- Si(100)-(2×1) with 0.5 ML NH2 and 0.5 ML H (one of each on every dimer, NH2 all on one side of the row), band of the rock of NH2 bonded to Hf and Si (one mode per cell) at the reacting site after the step N-H* + HfCl4 → N-HfCl3* + HCl, in-plane cell area of 1.2 nm²: DFT (PBEsol) (remark: the product may have lower forms) ν̃_harm 543 cm-1
- α-cristobalite SiO2(101) with 4.9 NH2 per nm², band of the N-H stretch of NH bonded to Hf and Si (one mode per cell) at the reacting site after the step N-H* + HfCl4 → N-HfCl3* + HCl, 1.6 nm² cell: DFT (PBEsol) (remark: such values missed their lab check in r2SCAN+rVV10; one of several forms of this termination; the product may have lower forms) ν̃_harm 3325 cm-1